Simulation summary

MnAlB4 in P6/mmm | DFT (r2SCAN) | calculated density 4.14 g/cm^3 | formation energy with respect to competing phases 25 meV atom⁻¹ | cohesion energy 5.45 eV atom⁻¹ | density of states at the Fermi energy 0.19 per eV per atom
orthorhombic ScRuSn2 in Immm | DFT (r2SCAN) | calculated density 7.97 g/cm^3 | formation energy with respect to competing phases 40 meV atom⁻¹ | cohesion energy 4.66 eV atom⁻¹ | density of states at the Fermi energy 0.60 per eV per atom
monoclinic Cr5Ge in C2/m | DFT (r2SCAN) | calculated density 6.79 g/cm^3 | formation energy with respect to competing phases 26 meV atom⁻¹ | cohesion energy 3.53 eV atom⁻¹ | density of states at the Fermi energy 0.37 per eV per atom
cubic Re3N4 in I-43d | DFT (r2SCAN) | calculated density 11.32 g/cm^3 | cohesion energy 5.68 eV atom⁻¹ | density of states at the Fermi energy 0.665 per eV per atom